ScCu2S2 [P-3m1, trigonal]
functional: r²SCAN+rVV10
D_calc: 5.10 g/cm^3
energy relative to the most stable decomposition products: 326 meV per atom
crystal binding energy relative to isolated atoms: 4.60 eV/atom
D(E_F): 0.55 per eV per atom